DFT results

* bare (110) face of molybdenum, MoCl5 adsorbed on a full inhibitor layer of acetylacetone (enol) (bound by Hacac → C5H7O2* + ½ H2; 3.3 per nm²), 1.54 nm² cell: transition-state theory on optB88-vdW//r2SCAN+rVV10 (remark: not checked against measurements; each molecule is taken to wait as the bound ion; the adsorbed precursor is ionized, so this holds only at about one per cell; with estimated vibrations) Arrhenius desorption activation energy of the intact molecule at 400 °C 1.56 eV, log10 of the rate coefficient for molecular desorption in s⁻¹ at 250 °C 1.8, log10 of the rate coefficient for molecular desorption in s⁻¹ at 400 °C 5.2, log10 of the rate coefficient for molecular desorption in s⁻¹ at 550 °C 7.3
* bare (0001) face of ruthenium, bis(2,4-dimethylpentadienyl)ruthenium adsorbed on a full inhibitor layer of aniline (bound by aniline → C6H6N* + ½ H2; 1.9 per nm²), less one molecule per cell,, 1.57 nm² cell: transition-state theory on r2SCAN+rVV10 (remark: not checked against measurements; with estimated vibrations) Arrhenius desorption activation energy of the intact molecule at 250 °C 2.95 eV, log10 A (s⁻¹), molecular desorption, 250 °C 19.7, log10 of the rate coefficient for molecular desorption in s⁻¹ at 150 °C -15.5, log10 of the rate coefficient for molecular desorption in s⁻¹ at 250 °C -8.8, log10 of the rate coefficient for molecular desorption in s⁻¹ at 350 °C -4.2
* amorphous Al2O3 with 7.2×10¹⁴ OH/cm², MoCl5 adsorbed on a full inhibitor layer of butylsilane (bound by SiH3(nBu) + H* → SiC4H11* + H2; 2.7 per nm²), 1.11 nm² cell: transition-state theory on optB88-vdW//r2SCAN+rVV10 (remark: not checked against measurements; one patch of a glass that a learned potential made; the slab has a lower form; with estimated vibrations) Arrhenius desorption activation energy of the intact molecule at 400 °C 1.05 eV, log10 of the rate coefficient for molecular desorption in s⁻¹ at 250 °C 8.4, log10 of the rate coefficient for molecular desorption in s⁻¹ at 400 °C 10.7, log10 of the rate coefficient for molecular desorption in s⁻¹ at 550 °C 12.1
* bare Co(0001), MoCl5 adsorbed on a full inhibitor layer of acetylacetone (enol) (bound by Hacac → C5H7O2* + ½ H2; 2.7 per nm²), less one molecule per cell,, 1.47 nm² cell: transition-state theory on r2SCAN+rVV10 (remark: not checked against measurements; the inhibitors move aside, over an unknown barrier; with estimated vibrations) Arrhenius desorption activation energy of the intact molecule at 400 °C 4.36 eV, log10 A (s⁻¹), molecular desorption, 400 °C 17.9, log10 of the rate coefficient for molecular desorption in s⁻¹ at 250 °C -24.1, log10 of the rate coefficient for molecular desorption in s⁻¹ at 400 °C -14.7, log10 of the rate coefficient for molecular desorption in s⁻¹ at 550 °C -8.8
* amorphous SiO2 with 4.1 OH per nm², tetrakis(dimethylamido)titanium adsorbed, 1.45 nm² cell: transition-state theory on optB88-vdW//r2SCAN+rVV10 (remark: not checked against measurements; one patch of a glass that a learned potential made; the slab has a lower form) Arrhenius desorption activation energy of the intact molecule at 250 °C 1.38 eV, log10 of the rate coefficient for molecular desorption in s⁻¹ at 150 °C 3.8, log10 of the rate coefficient for molecular desorption in s⁻¹ at 250 °C 7.0, log10 of the rate coefficient for molecular desorption in s⁻¹ at 350 °C 9.1, log10 of the rate coefficient for molecular desorption in s⁻¹ at 450 °C 10.6
* bare (110) face of tungsten, AlCl3 adsorbed on a full inhibitor layer of butanethiol (bound by BuSH → C4H9* + S* + ½ H2; 2.7 per nm²), less one molecule per cell,, 1.48 nm² cell: transition-state theory on optB88-vdW//r2SCAN+rVV10 (remark: not checked against measurements; with estimated vibrations) Arrhenius desorption activation energy of the intact molecule at 250 °C 2.26 eV, log10 of the rate coefficient for molecular desorption in s⁻¹ at 150 °C -10.2, log10 of the rate coefficient for molecular desorption in s⁻¹ at 250 °C -5.0, log10 of the rate coefficient for molecular desorption in s⁻¹ at 350 °C -1.6
* hydroxylated monoclinic ZrO2(-111), with 4.5 bridging OH per nm², tetrakis(dimethylamido)hafnium adsorbed on a full inhibitor layer of butanethiol (bound by BuSH + OH* → C4H9S* + H2O; 3.0 per nm²), 1.33 nm² cell: transition-state theory on r2SCAN+rVV10 (remark: not checked against measurements; with estimated vibrations) Arrhenius desorption activation energy of the intact molecule at 250 °C 0.89 eV, log10 A (s⁻¹), molecular desorption, 250 °C 19.1, log10 of the rate coefficient for molecular desorption in s⁻¹ at 150 °C 8.4, log10 of the rate coefficient for molecular desorption in s⁻¹ at 250 °C 10.5, log10 of the rate coefficient for molecular desorption in s⁻¹ at 350 °C 11.9
* bare TiN(100), TiCl4 adsorbed on a full inhibitor layer of bis(dimethylamino)dimethylsilane (bound by SiMe2(NMe2)2 → SiC4H12N* + C2H6N*; 1.1 per nm²), less one molecule per cell,, 1.78 nm² cell: transition-state theory on optB88-vdW//r2SCAN+rVV10 (remark: not checked against measurements; its electronic state is in doubt; with estimated vibrations) Arrhenius desorption activation energy of the intact molecule at 250 °C 4.11 eV, log10 of the rate coefficient for molecular desorption in s⁻¹ at 150 °C -30.8, log10 of the rate coefficient for molecular desorption in s⁻¹ at 250 °C -21.4, log10 of the rate coefficient for molecular desorption in s⁻¹ at 350 °C -15.1
* bare (111) face of copper, H2O adsorbed on a full inhibitor layer of ethanethiol (bound by EtSH → C2H5S* + ½ H2; 6.1 per nm²), 1.48 nm² cell: transition-state theory on r2SCAN+rVV10 (remark: this method missed its lab check on layers' densities and losses) Arrhenius desorption activation energy of the intact molecule at 250 °C 0.03 eV, log10 A (s⁻¹), molecular desorption, 250 °C 13.2, log10 of the rate coefficient for molecular desorption in s⁻¹ at 150 °C 12.8, log10 of the rate coefficient for molecular desorption in s⁻¹ at 250 °C 12.9, log10 of the rate coefficient for molecular desorption in s⁻¹ at 350 °C 12.9, log10 of the rate coefficient for molecular desorption in s⁻¹ at 450 °C 12.9
* bare (001) face of TiSi2 in the C54 structure (Strukturbericht notation), (dimethylamino)trimethylsilane adsorbed, 1.57 nm² cell: transition-state theory on r2SCAN+rVV10 (remark: not checked against measurements; includes a rearrangement of the surface; the slab has a lower form) Arrhenius desorption activation energy of the intact molecule at 250 °C 1.10 eV, log10 A (s⁻¹), molecular desorption, 250 °C 19.2, log10 of the rate coefficient for molecular desorption in s⁻¹ at 150 °C 6.1, log10 of the rate coefficient for molecular desorption in s⁻¹ at 250 °C 8.6, log10 of the rate coefficient for molecular desorption in s⁻¹ at 350 °C 10.3, log10 of the rate coefficient for molecular desorption in s⁻¹ at 450 °C 11.5
* amorphous TiO2 with 4.1×10¹⁴ OH/cm², TiCl4 adsorbed on a full inhibitor layer of aniline (bound by aniline + OH* → C6H6N* + H2O; 2.7 per nm²), less one molecule per cell,, 1.46 nm² cell: transition-state theory on HSE06-D3(BJ)//r2SCAN+rVV10 (remark: not checked against measurements; one patch of a glass that a learned potential made; with estimated vibrations) Arrhenius desorption activation energy of the intact molecule at 250 °C 2.33 eV, log10 of the rate coefficient for molecular desorption in s⁻¹ at 150 °C -11.0, log10 of the rate coefficient for molecular desorption in s⁻¹ at 250 °C -5.6, log10 of the rate coefficient for molecular desorption in s⁻¹ at 350 °C -2.0
* a-Si3N4 surface bearing 4.3 NH2 groups and 4.3 NH groups per nm², tetrakis(ethylmethylamido)hafnium adsorbed on a full inhibitor layer of acetylacetone (enol) (bound by Hacac + NH2* → C5H7O2* + NH3; 3.4 per nm²), less one molecule per cell,, 1.16 nm² cell: transition-state theory on r2SCAN+rVV10 (remark: not checked against measurements; crowded by its periodic images; one patch of a glass that a learned potential made; the slab has a lower form; with estimated vibrations) Arrhenius desorption activation energy of the intact molecule at 250 °C 1.13 eV, log10 A (s⁻¹), molecular desorption, 250 °C 21.9, log10 of the rate coefficient for molecular desorption in s⁻¹ at 150 °C 8.5, log10 of the rate coefficient for molecular desorption in s⁻¹ at 250 °C 11.0, log10 of the rate coefficient for molecular desorption in s⁻¹ at 350 °C 12.8
* amorphous HfO2 with 6.7×10¹⁴ OH/cm², FC6H4NH2 adsorbed, 1.19 nm² cell: transition-state theory on optB88-vdW//r2SCAN+rVV10 (remark: not checked against measurements; one patch of a glass that a learned potential made) Arrhenius desorption activation energy of the intact molecule at 250 °C 1.31 eV, log10 of the rate coefficient for molecular desorption in s⁻¹ at 150 °C 2.8, log10 of the rate coefficient for molecular desorption in s⁻¹ at 250 °C 5.8, log10 of the rate coefficient for molecular desorption in s⁻¹ at 350 °C 7.8, log10 of the rate coefficient for molecular desorption in s⁻¹ at 450 °C 9.2
* AlN(0001), with NH2 on three in four of the top Al atoms and NH3 on the rest, bis(ethylcyclopentadienyl)ruthenium adsorbed, 1.00 nm² cell: transition-state theory on rev-vdW-DF2//r2SCAN+rVV10 (remark: not checked against measurements; crowded by its periodic images; the polar slab has an unscreened field) Arrhenius desorption activation energy of the intact molecule at 250 °C 0.60 eV, log10 of the rate coefficient for molecular desorption in s⁻¹ at 150 °C 10.1, log10 of the rate coefficient for molecular desorption in s⁻¹ at 250 °C 11.5, log10 of the rate coefficient for molecular desorption in s⁻¹ at 350 °C 12.5, log10 of the rate coefficient for molecular desorption in s⁻¹ at 450 °C 13.1
* amorphous Ta2O5 with 4.7×10¹⁴ OH/cm², bis(cyclopentadienyl)dimethylhafnium adsorbed, 1.27 nm² cell: transition-state theory on r2SCAN+rVV10 (remark: not checked against measurements; one patch of a glass that a learned potential made; the slab has a lower form) Arrhenius desorption activation energy of the intact molecule at 250 °C 1.25 eV, log10 A (s⁻¹), molecular desorption, 250 °C 18.7, log10 of the rate coefficient for molecular desorption in s⁻¹ at 150 °C 3.7, log10 of the rate coefficient for molecular desorption in s⁻¹ at 250 °C 6.6, log10 of the rate coefficient for molecular desorption in s⁻¹ at 350 °C 8.5, log10 of the rate coefficient for molecular desorption in s⁻¹ at 450 °C 9.9
* model native oxide of W: a-WO3, 4.1 OH nm⁻², dichlorobis(cyclopentadienyl)hafnium adsorbed, 1.46 nm² cell: transition-state theory on r2SCAN+rVV10 (remark: not checked against measurements; one patch of a glass that a learned potential made) Arrhenius desorption activation energy of the intact molecule at 250 °C 0.91 eV, log10 A (s⁻¹), molecular desorption, 250 °C 17.9, log10 of the rate coefficient for molecular desorption in s⁻¹ at 150 °C 6.9, log10 of the rate coefficient for molecular desorption in s⁻¹ at 250 °C 9.1, log10 of the rate coefficient for molecular desorption in s⁻¹ at 350 °C 10.5, log10 of the rate coefficient for molecular desorption in s⁻¹ at 450 °C 11.4